Calculated properties

HfSnS₄ in Cmmm, No. 65, (001) biaxial strain, ε∥ = +1.5%, ε⊥ = 0 by DFT-PBEsol => density of states within about 0.2 eV of the Fermi level 0.071 states/eV per atom, energy relative to the unstrained cell 5.004 meV/atom, mean in-plane stress, positive in tension 2.380 GPa
Li₂Cd₂NAs in R3m, No. 160 by DFT-PBE => density of states within about 0.2 eV of the Fermi level 0.101 states/eV per atom